{"formula": "V6Cr2Mo3In", "sg": "Immm", "case": "at 3 GPa", "xc": "r2SCAN+SOC", "electronic density of states near the Fermi level (within about 0.4 eV) [states/eV per atom]": 0.763}
{"formula": "Co2WSi3", "sg": "P-4m2", "case": "-0.8% biaxial strain in the (001) plane", "xc": "HSE06", "calculated bandgap energy [eV]": 0.5}